1. the reaction Al(CH3CH(CH2)CH3)2(iPr-amd)* → Al(CH3CH(CH2)CH3)2* + iPr-amd* on Al-terminated Ni2Al3(10-11), iPr-amd: N,N'-diisopropylacetamidinate: rev-vdW-DF2 (remark: the barrier may be far too high, as the path may not begin at the reactant's lowest pose) Al-N distance in the transition state (breaking bond) 2.52 Å, magnitude of the transition state's imaginary frequency (rigid slab) 70 cm-1, net Bader charge on the adsorbate in the transition state -1.03 e, zero-point correction to the forward barrier 0.03 eV
2. gas-phase reaction MoO2I2 + HN(CH3)2 → MoO2(N(CH3)2)I + HI: transition-state theory with Eckart tunneling on ωB97M-V//ωB97X-D3(BJ) (remark: this method missed its lab check on rates) log10 of the reaction probability per collision (100 °C, high-pressure limit) -9.8, log10 of the reaction probability per collision (200 °C, high-pressure limit) -8.8, log10 of the reaction probability per collision (300 °C, high-pressure limit) -8.2, log10 of the reaction probability per collision (400 °C, high-pressure limit) -7.7
3. O_N defect near the Al2O3-on-GaN(0001) interface, 6.2 Å deep in GaN, interface 2, N-face (000-1) GaN/Al2O3: TASK (remark: one site in one model; shallow levels aren't counted) stable charge across the gap of GaN 1 e
4. non-polar orthorhombic (Pbcn) HfO2 with In on 6.25% of the cation sites and compensating vacancies on 1.56% of the O sites, clamped to the polar phase's (001) plane at -2% biaxial strain, in its own lowest orientation, one quasi-random Hf30In2O63 cell: r²SCAN+rVV10 mean Bader charge of In 1.99 e, mean Bader charge of Hf 2.73 e, mean Bader charge of O -1.36 e